Simulation summary

Calculations on Rb2HfTeO6 [Fm-3m] with r2SCAN yield a mean longitudinal optical phonon energy ħω_LO of 71 meV.